Simulation summary

SrAgCuGe2 (I-4m2, No. 119) was studied in OFR2 (remark: doubtful: it includes the strain energy of another functional's geometry), where its energy of formation equals -0.35 eV per atom. Within HSE06 hybrid DFT, the (11-20) surface of BaAlSnH (P3m1) (11.4 Å film) is found to have an ionization potential of 4.02 eV. Within HSE06 hybrid DFT, P on the N site (P_N) (next to 3 Hf and 3 Mo) in HfZr2MoN4 (P3m1, No. 156) (1 out of 16) is found to have a density of states within about 0.4 eV of the Fermi level of 0.265 states/eV per atom. Within HISS, an ultrathin sheet of VPt2SSe5 (remark: doubtful) is found to have an ionization potential of 6.21 eV. Within HSE06 hybrid DFT, neutral Sb on the Tl site (Sb_Tl) (site 1 of 2) in TlSbSe2 (P1, No. 1) (32 atoms per supercell, pure elements as reference) (remark: doubtful: it includes the strain energy of another functional's geometry) is found to have a defect formation energy of 1.84 eV. CaCuBi (P6_3mc, No. 186) was studied in HSE03, where its density of states within about 0.4 eV of the Fermi level equals 0.044 states/eV per atom. Within r2SCAN meta-GGA, a GaAlNAs(110) slab (Pmn2_1, No. 31) (12.6-Å-thick slab) is found to have an ionization potential of 5.62 eV. As on the Bi site (As_Bi) in K2Ca2SbBi (P4mm, No. 99) (1 out of 4) was studied in HSE06 hybrid DFT, where its calculated widest gap near the Fermi level equals 1.789 eV and its calculated gap between filled and empty levels equals 1.789 eV. a Mg5AgSn4(110) slab (P4/mmm, No. 123) (7.0-Å-thick slab) was studied in HSE06 hybrid DFT (remark: doubtful: it includes the strain energy of another functional's geometry), where its surface energy equals 0.55 J/m². Within r2SCAN meta-GGA, Ba5Ga (P4/mmm) is found to have a lattice constant a of 4.226 Å, a lattice constant c of 18.36 Å, a density of 3.831 g/cm³, a mean distance to the nearest neighbour of 3.875 Å and a shortest distance between two atoms of 3.523 Å. Nb2Fe3Co (R-3m, No. 166) was studied in DFT (PBEsol), where its lattice constant a equals 4.684 Å and its lattice constant c equals 11.76 Å. Sn on the As site (Sn_As) in Rb2NaAs (P6_3/mmc, No. 194) (1 out of 8) was studied in r2SCAN meta-GGA, where its net spin moment of the cell equals 1.001 μB and its largest spin moment on one atom equals 0.381 μB. A (0001)-oriented film of MoRu2 (approx. thickness 13 Å, Co instead of the outermost Ru) was studied in DFT-LDA, where its calculated band gap equals 0.00 eV. CdNbVO6 (Amm2) was studied in r2SCAN meta-GGA, where its calculated band gap equals 2.72 eV. A (110)-oriented film of YAg2In (approx. thickness 10 Å, Au instead of the outermost Ag) was studied in DFT (PBEsol), where its work function equals 3.73 eV. CsRbLiSb (P2_1/m, No. 11) was studied in vdW-DF-C09, where its mean electron mass equals 0.16 electron masses.